First-principles data

crystal  case  functional  remark  result
reduced-density amorphous InGaZnO4 (ρ = 5.53 g cm⁻³)  In atom (bonded to 6 O; 2.72 Å from the defect) at interstitial H (charge +1; as a hydroxyl; nearest metals In at 2.7 Å, In at 2.7 Å, Ga at 2.9 Å, In at 3.6 Å and Ga at 4.0 Å)  HSE06 on r²SCAN geometries  such values missed their lab check, which had only other elements; a learned potential made the glass  quadrupole coupling C_Q of ¹¹⁵In 229 MHz
amorphous indium-gallium oxide (3:1 In:Ga)  In atom (bonded to 5 O at 2.06 to 2.27 Å), no defects, quench #2  r²SCAN  such values missed their lab check, which had only other elements; a learned potential made the glass  quadrupole coupling C_Q of ¹¹⁵In -273 MHz; field-gradient asymmetry η 0.49
amorphous phase of In-Ga-Zn-O with 4:2:3 cation stoichiometry  In atom (bonded to 6 O; 3.90 Å from the defect) at interstitial H (charge -1; as H on metal; nearest metals Zn at 1.6 Å, Zn at 2.0 Å, Ga at 2.5 Å, In at 3.2 Å and In at 3.2 Å)  HSE06 on r²SCAN geometries  such values missed their lab check, which had only other elements; a learned potential made the glass; usually not the lowest form at this charge  quadrupole coupling C_Q of ¹¹⁵In -269 MHz
amorphous phase of In-Ga-Zn-O with 4:1:1 cation stoichiometry  In atom (bonded to 5 O; to 6 O without the defect; 2.39 Å from the defect) at an O vacancy (charge 0; the missing O was bonded to 3 In and 1 Zn; nearest metals In at 1.9 Å, In at 2.0 Å, In at 2.4 Å, Zn at 2.7 Å and Ga at 3.6 Å)  r²SCAN  such values missed their lab check, which had only other elements; a learned potential made the glass; it may ionize in a larger cell  quadrupole coupling C_Q of ¹¹⁵In -356 MHz; field-gradient asymmetry η 0.16
amorphous indium-gallium oxide (1:1 In:Ga)  In atom (bonded to 6 O at 2.07 to 2.30 Å), no defects, quench #2  r²SCAN  such values missed their lab check, which had only other elements; a learned potential made the glass  quadrupole coupling C_Q of ¹¹⁵In -269 MHz; field-gradient asymmetry η 0.48
amorphous In2O3  In atom (bonded to 5 O at 2.09 to 2.27 Å), no defects, quench #2  HSE06 on r²SCAN geometries  such values missed their lab check, which had only other elements; a learned potential made the glass  quadrupole coupling C_Q of ¹¹⁵In 135 MHz